Simulation summary

Compound, Space group, Method, Result
C13H10N2O3, P-1, r2SCAN+rVV10, "electrons per atom (filled shells, C 2p) 2.7; band centre from the valence band top (filled shells, C 2p) -4.70 eV; electrons per atom (filled shells, H 1s) 0.7; band centre from the valence band top (filled shells, H 1s) -5.84 eV; electrons per atom (filled shells, O 2p) 4.5; band centre from the valence band top (filled shells, O 2p) -3.50 eV"
Sc2Ni3Ge4 (scandium nickel germanide), Cmce, r2SCAN meta-GGA, "electrons per atom (filled shells, Ge 4p) 3.0; band centre from the Fermi level (filled shells, Ge 4p) -3.79 eV"
CaAl11 intermetallic, I41/amd, r2SCAN meta-GGA, "electrons per atom (filled shells, Al 3p) 2.1; band centre from the Fermi level (filled shells, Al 3p) -4.14 eV"
K2GeBr2Cl2, I4/mmm, r2SCAN+rVV10, "electrons per atom (filled shells, K 3p) 6.0; band centre from the valence band top (filled shells, K 3p) -14.09 eV; electrons per atom (filled shells, Ge 4s) 1.9; band centre from the valence band top (filled shells, Ge 4s) -6.87 eV; electrons per atom (filled shells, Ge 4p) 1.6; electrons per atom (filled shells, Br 4p) 5.6"
K2PbPuS4 (potassium lead plutonium sulfide), P2/m, r2SCAN+rVV10, "electrons per atom (filled shells, K 3p) 6.0; band centre from the valence band top (filled shells, K 3p) -13.50 eV; electrons per atom (filled shells, Pb 6s) 1.9; band centre from the valence band top (filled shells, Pb 6s) -6.40 eV; electrons per atom (filled shells, Pb 6p) 1.5; electrons per atom (filled shells, Pu 6d) 2.3"
NdCrAsO, P4/nmm, r2SCAN meta-GGA, "electrons per atom (filled shells, Nd 5d) 1.5; band centre from the Fermi level (filled shells, Nd 5d) -4.05 eV; electrons per atom (filled shells, Cr 3d) 5.0; band centre from the Fermi level (filled shells, Cr 3d) -1.95 eV; electrons per atom (filled shells, As 4s) 1.6; band centre from the Fermi level (filled shells, As 4s) -11.04 eV"
BaSm2Se4 (barium samarium selenide), Pnma, r2SCAN+rVV10, "electrons per atom (filled shells, Ba 5p) 6.0; band centre from the valence band top (filled shells, Ba 5p) -12.50 eV; electrons per atom (filled shells, Sm 5d) 1.8; electrons per atom (filled shells, Se 4p) 4.9; band centre from the valence band top (filled shells, Se 4p) -1.76 eV"
Sc3Pt4Zn4, Immm, r2SCAN meta-GGA, "electrons per atom (filled shells, Sc 3d) 1.8; band centre from the Fermi level (filled shells, Sc 3d) -2.57 eV; electrons per atom (filled shells, Pt 5d) 9.2; band centre from the Fermi level (filled shells, Pt 5d) -3.55 eV; electrons per atom (filled shells, Zn 3d) 10; band centre from the Fermi level (filled shells, Zn 3d) -7.40 eV"
C9H14N3O10S3Sm, P-1, r2SCAN+rVV10, "electrons per atom (filled shells, C 2p) 2.2; band centre from the valence band top (filled shells, C 2p) -5.41 eV; electrons per atom (filled shells, O 2p) 4.8; band centre from the valence band top (filled shells, O 2p) -3.63 eV; electrons per atom (filled shells, S 3p) 3.8; band centre from the valence band top (filled shells, S 3p) -2.37 eV"
CrPt5 intermetallic, P-62m, r2SCAN meta-GGA, "electrons per atom (filled shells, Cr 3d) 4.8; band centre from the Fermi level (filled shells, Cr 3d) -2.06 eV; electrons per atom (filled shells, Pt 5d) 9.0; band centre from the Fermi level (filled shells, Pt 5d) -3.45 eV"
Ta2FeCo9, P4/mmm, r2SCAN meta-GGA, "electrons per atom (filled shells, Ta 5d) 4.1; band centre from the Fermi level (filled shells, Ta 5d) -3.41 eV; electrons per atom (filled shells, Fe 3d) 6.7; band centre from the Fermi level (filled shells, Fe 3d) -3.03 eV; electrons per atom (filled shells, Co 3d) 7.8; band centre from the Fermi level (filled shells, Co 3d) -2.35 eV"
NaLu(SeO4)2, C2/m, r2SCAN meta-GGA, "electrons per atom (filled shells, O 2p) 4.9; band centre from the valence band top (filled shells, O 2p) -2.23 eV"